Computed values

[DFT-r2SCAN] SrMg2In9 in P4/mmm, tetragonal, Au_Mg, 1 in 8: volume change per atom = 0.550 %
[SOGGA] Sc4RuAg3 in P4/mmm, tetragonal (remark: doubtful: it includes the strain energy of another functional's geometry): ΔHf = -0.36 eV atom⁻¹
[DFT-r2SCAN] Ca2CrNbO6 in P2_1/c, monoclinic (remark: not the ground state): maximum atom-resolved spin moment = 2.507 Bohr magnetons
[WC] TiW3 in R-3m, rhombohedral, (0001) face, 3.7 Å film (remark: doubtful): N(E) within ~0.2 eV of EF = 0.922 states/eV per atom
[r²SCAN+D3(BJ)-ATM] Ti4N in Cmmm, orthorhombic, F_N, 1 in 6: N(E) within ~0.4 eV of EF = 0.714 states/eV per atom
[DFT-r2SCAN] Sc4PtNi2Au in R-3m, rhombohedral, (11-20) face, 9.1 Å film: N(E) within ~0.2 eV of EF = 0.684 states/eV per atom
[DFT-PBEsol] MgGa2 in I4/mmm, (110) surface, 6.4 Å film (remark: doubtful): N(E) within ~0.2 eV of EF = 0.397 states/eV per atom
[DFT (LDA)] ordered In0.5Ga0.5Se in Pmma, orthorhombic, nanosheet, 2 layers: CBM effective mass = 0.14 m₀
[DFT-PBEsol] ThPo2Br2 in C2/m, monoclinic, (1 1 0) face, 11.8 Å film: calculated Eg = 0.00 eV
[DFT-HSE06] PdNiCu2 in R-3m, (11-20) surface, 6.5 Å film (remark: doubtful): workfunction = 4.28 eV
[r²SCAN+rVV10] Pb2TiSnO6 in R3, Bi substituting for Pb (site 2 of 2), 1 in 8: net spin magnetisation per cell = 1 Bohr magnetons, maximum atom-resolved spin moment = 0.199 Bohr magnetons
[DFT-r2SCAN] ScTa2Ga4, (101) surface slab, about 13 Å thick (on the ordered crystal's own axes), with In for the outermost Ga: workfunction = 4.56 eV
[MACE-MPA-0 (machine-learned potential)] Sc2RuZn2 in I4/mmm, tetragonal, (1 0 1) face, 6.3 Å film: surface energy per unit area = 1.41 J m⁻²
[DFT-PBEsol] Hf6Sn2Ge in P-62m, hexagonal: ΔHf = -0.53 eV atom⁻¹
[DFT-r2SCAN] NiSi2P3 in Imm2, orthorhombic, (1 0 0) face, 3.5 Å film: workfunction = 5.36 eV
[DFT-PBEsol] AuRhGeS4 in Imma: atomic volume = 18.3 Å3/atom
[BEEF-vdW] antiperovskite Ti3InN, Zr_Ti, 16.7% Zr: calculated E_LUMO − E_HOMO = 0.000 eV
[DFT-PBEsol] CaMgS2, (001) surface slab, about 8 Å thick (on the ordered crystal's own axes): ionization potential = 5.15 eV
[HISS] ordered Sc0.125In0.875N in C2/m, monoclinic: calculated width of the largest electronic gap close to EF = 2.078 eV, calculated E_LUMO − E_HOMO = 2.078 eV
[HSE12s] NiAs-type palladium monotelluride, (11-20) face, 6.2 Å film (remark: doubtful): N(E) within ~0.2 eV of EF = 0.338 states/eV per atom
[PBEsol+D3(BJ)] bismuth sulfide in R-3c, rhombohedral, (0001) face, 9.3 Å film (remark: doubtful: it includes the strain energy of another functional's geometry): surface energy per unit area = 0.62 J m⁻²
[optB88-vdW] Ir2Co5 in R-3m, (11-20) surface, 3.9 Å film: magnetic moment = 1.28 μ_B/atom
[DFT (LDA)] ScVO3 in R-3, rhombohedral: N(E) within ~0.2 eV of EF = 0.612 states/eV per atom, spin polarisation near the Fermi level = 99.25 %, maximum atom-resolved spin moment = 1.733 Bohr magnetons
[optB88-vdW] ordered MoSe1.5Te0.5 in C2/m, monoclinic, nanosheet, 1 layer (remark: doubtful): ionization potential = 5.52 eV